{"formula": "Fe3Pd4Cu", "sg": "I4/mmm, tetragonal", "xc": "r2SCAN", "Vzz(Pd) [×10²¹ V/m²]": 3.37, "palladium electric field gradient (EFG) asymmetry parameter": 0.34, "unsigned quadrupole coupling constant (QCC) of Pd [MHz]": 53.8, "max. NQR freq. (Pd) [MHz]": 15.8, "Vzz(Cu) [×10²¹ V/m²]": -1.11, "copper electric field gradient (EFG) asymmetry parameter": 0.00}
{"formula": "In3Ga7", "sg": "C2/m, monoclinic", "xc": "r2SCAN", "average Bader volume of In [Å^3]": 24.3, "average Bader volume of Ga [Å^3]": 19.8}
{"formula": "Sc3Pt4In", "sg": "R-3m", "xc": "r2SCAN", "NN Sc–Pt separation [Å]": 2.71, "NN Pt–In separation [Å]": 2.89}
{"formula": "RbSc5Se8", "sg": "C2/m, monoclinic", "xc": "r2SCAN+rVV10", "cell volume per atom [Å^3/atom]": 25.4}